Simulation summary

Task: estimate the DD-r2SCANH result for CoK5SeO2 (space group P4/mmm).
Answer: magnetic moment per atom 0.2 μ_B/atom